amorphous porous organosilicate (SiCOH) with a 2:3 molar ratio of methyl groups to silicon (Si27C18O45H54 structural model), reaction Si-CH3 + HBr → Si-Br + CH4 of one molecule with one Si-CH3 bond, after the molecule has cleaved one typical 1.84 Å bond between the attacked Si center with 3 O and 1 C ligands and a leaving C connected to 3 H and 1 Si at 110, 110 and 112 degrees to that bond | r²SCAN+rVV10 (remark: the glass is a bond-switching model) | distance from the attacked Si to the molecule's Br 2.20 Å